DFT results

Crystal & Space group & Case & Functional & Result \\
\hline
lead titanate & Amm2, no. 38 & -3% biaxial strain in the (100) plane & PBE0 & theoretical electronic band gap 3.9 eV \\
AlNO$_{4}$ & P3$_{1}$21, no. 152 & - & HSE06@PBE & theoretical smallest valence-to-conduction band gap at the same k-point 7.620 eV \\